First-principles data

| formula | space group | case | functional | remark | result |
|---|---|---|---|---|---|
| GeSi3C3Sn | P3m1, no. 156 | (11-20) slab, 5.0 Å film | GGA-PBE | - | work function φ 4.45 eV |
| SnSi2Ge5 | P-42m, no. 111 | - | GGA-PBE | - | volume per atom 24.2 A^3/atom |
| Ti2MoWC2N2 | Pm | - | HSE06 | - | maximum spin magnetic moment on a single atom 0.798 Bohr magnetons |
| tungsten monoboride (WB) | C2/c, no. 15 | neutral missing tungsten atom, 32-atom cell, W-rich | r²SCAN | - | defect formation energy 1.42 eV |
| PdNi | P-3m1, no. 164 | (10-10) slab, 9.3 Å film | MEAM (force field) | - | specific surface energy 1.26 J/m2 |
| LaLu | P-6m2, no. 187 | (11-20) slab, 5.3 Å film | GGA-PBEsol | - | work function φ 2.91 eV |
| CuZnO2 | P3m1 | - | LDA | - | electronic DOS in a window of about ±0.4 eV centered on the Fermi energy 0.757 states/eV per atom |
| fcc scandium | - | (111) slab, 8.1 Å film | r²SCAN | - | electronic DOS in a window of about ±0.2 eV centered on the Fermi energy 2.092 states/eV per atom |
| Sn2CuAu | P312, no. 149 | (11-20) slab, 7.3 Å film | LDA | - | electronic DOS in a window of about ±0.2 eV centered on the Fermi energy 0.529 states/eV per atom |
| ZrAl | P4/mmm | - | r²SCAN+rVV10 | - | electronic DOS in a window of about ±0.4 eV centered on the Fermi energy 0.651 states/eV per atom; isotropically averaged Drude plasma energy 5.506 eV; in-plane Drude plasma frequency 5.816 eV; intraband plasma frequency ωp (E ∥ c) 4.829 eV; directionally averaged resistivity–mean free path product 9.637 10⁻¹⁶ Ω m²; in-plane ρλ product 8.561 10⁻¹⁶ Ω m² |
| rock-salt aluminum arsenide | - | (001) slab, 13.1 Å film | GGA-PBEsol | - | specific surface energy 0.54 J/m2 |
| Ge6S2SeTe3 | P1 | neutral Ge vacancy (site 5 of 6), 24-atom cell, from the pure elements | GGA-PBE | doubtful: it includes the strain energy of another functional's geometry | defect formation energy 0.45 eV |
| rock-salt scandium nitride | - | neutral missing scandium atom, 32-atom cell | GGA-PBE | - | total spin magnetic moment of the cell 1.001 Bohr magnetons; maximum spin magnetic moment on a single atom 0.044 Bohr magnetons |
| Zr2Hf3S3Se7 | P3m1, no. 156 | bromine-for-sulfur substitution (site 3 of 3), 1 in 9 | rVV10 | - | substitution energy 0.36 eV |
| zinc silicon nitride (ZnSiN2) | P3m1, no. 156 | (11-20) slab, 9.1 Å film | HSE06@PBE | - | theoretical energy gap 2.53 eV |
| Cu3InO2 | R-3m, no. 166 | (0001) slab, 9.7 Å film | SevenNet-0 (machine-learned potential) | - | specific surface energy 0.25 J/m2 |